vdW-DF2 run on Ta5Mo4Ni (P4/mmm, no. 123) (remark: doubtful: it includes the strain energy of another functional's geometry) finished: formation energy per atom = -0.12 eV per atom
PET-MAD-S 1.6 (machine-learned potential) run on LiCdHgGaTe4 (I-4) finished: volume = 32.6 Å3/atom
PBEsol run on InPO4 (I-4), (100) surface, 5.2 Å film finished: calculated energy band gap = 2.99 eV; vs expt.: bulk InPO4 (orthorhombic, Cmcm): band gap 4.5 eV
r2SCAN run on CuF3 (copper trifluoride), V(Cu)[0] in a sheet, 32 atoms per supercell (remark: doubtful: two programs disagree under PBEsol) finished: total spin magnetic moment of the cell = 11 μ_B, highest spin magnetic moment among all atomic sites = 1.202 μ_B
PBEsol run on ordered Cd0.5Zn0.5I2 (P-4m2, no. 115), Li(Zn), sublattice concentration 1/4 finished: calculated largest eigenvalue gap in the neighborhood of the Fermi level = 2.088 eV, calculated energy gap between occupied and unoccupied states = 0.000 eV
GAM run on Pd3Au2In3 (P63/mcm, no. 193) finished: density of electronic states g(E) within roughly 0.4 eV on either side of the Fermi level = 0.415 states/eV per atom
r2SCAN-L run on PdIn4 (P4/nbm) (remark: doubtful: it includes the strain energy of another functional's geometry) finished: formation energy per atom = -0.21 eV per atom
PBEsol run on NbCuTe2 (P21/m), (001) surface, 6.9 Å film finished: surface energy = 0.61 J/m2